Calculated properties

crystal  space group  case  method  remark  result
TlAl4P3S2  P-4m2  -  rev-vdW-DF2  -  net spin moment 0.0 Bohr magnetons per atom
SiPS  Pnna  -  HSE06+D3  -  net spin moment 0.0 Bohr magnetons per atom
cation-first junction between GaInP2 and underlying GaIn3As4 held at +0% strain  -  -  Ours   (PBE)  positive if it keeps its carrier in the second material  valence band discontinuity 0.0459 eV; ΔE_c 0.582 eV
Li2CeN2  P-3m1  -  HSE06  -  calculated band gap 2.7 eV
Ag2ZnCl4  Fd-3m  -  r2SCAN+rVV10  -  D_calc 4.46 g/cm^3; energy above the lowest-energy combination of other phases 14 meV atom⁻¹; cohesive energy (E_coh) 2.88 eV per atom
CsTi3Bi5 (0001) surface  P6/mmm  -  PBE  -  surface energy 0.1 J/m2
Ti2Cd3  P-3m1  face: (0 0 1)  r2SCAN+rVV10  -  flatness of the equilibrium crystal habit 1.32; crystal elongation from the Wulff construction 1; relative area of the {0001} form in the equilibrium morphology 39 %
CaAgSi  Imm2  -  r2SCAN  -  D_calc 4.75 g/cm^3; energy above the lowest-energy combination of other phases 1 meV atom⁻¹; cohesive energy (E_coh) 3.65 eV per atom; DOS at E_F 0.26 per eV per atom
Al Σ5(310) with Au and Y  -  -  Ours   (PBE)  -  grain boundary energy (GBE) -0.747 J/m2; interfacial work of separation 1.99 J/m2; E_seg -0.993 eV per solute
NaTaTe2  P63/mmc  -  HSE06  -  calculated smallest valence-to-conduction band separation at the same k-point 1.14 eV
TlAc2I2  R-3m  -  rev-vdW-DF2  -  net spin moment 0.0 Bohr magnetons per atom
Mg2InNbO6  P-1  -  r2SCAN+rVV10  -  D_calc 5.04 g/cm^3; cohesive energy (E_coh) 5.69 eV per atom
Ba2RhTaO6  Fm-3m  -  r2SCAN  -  bulk modulus 178 GPa
CsSrAl5Sn  P4/nmm  -  r2SCAN+rVV10  -  net spin moment 0.0 Bohr magnetons per atom
TiC/2.1 nm HfO2/0.5 nm SiO2 (O-plane vacancies: 3, contact-plane vacancies: 4, 2nd plane: 3 N)  -  -  Ours   (r2SCAN)  -  V_th 0.248 V; log10(J_G) -3.82 A/cm²; effective WF 4.45 eV
BaSrPt  F-43m  -  r2SCAN+rVV10  -  bulk modulus of elasticity 34 GPa; shear modulus of elasticity 10 GPa; elastic modulus 27 GPa
ScGeO2N  C2/m  -  HSE06  -  calculated band gap 4.7 eV
CaRh2B2 (011) surface  Fddd  -  r2SCAN+rVV10  -  vacuum work function 3.1 eV
half-Heusler ThRhSb (100) surface  -  -  r2SCAN+rVV10  -  valence band maximum below the vacuum level 3.6 eV
junction in Si obtained by diffusing P for 0.001 s at 1180 °C from a 32 nm surface layer at 1×10²¹ cm⁻³ into a substrate with 5×10¹⁸ cm⁻³ B  -  -  Ours   (PBEsol)  -  sheet resistivity 155 Ω/sq; electrically active impurity concentration at the surface 35.4 10¹⁹ cm⁻³
CdTe, doped with 10^16.65 cm⁻³ Sb, grown at 800 °C with anion share 0.2  -  -  Ours   (r2SCAN)  -  log₁₀ of the hole density in cm⁻³ 16.92; compensating charge density (log10 of the value in cm⁻³) 14.48; supersaturation of the dopant -0.901 eV
Tl3AlF6  I4/m  -  r2SCAN+rVV10  -  net spin moment 0.0 Bohr magnetons per atom
NaLuO2  R-3m  -  HSE06  -  calculated band gap 5.6 eV
Tl2AlTeI3  P21/c  -  r2SCAN+rVV10  -  calculated band gap 2.2 eV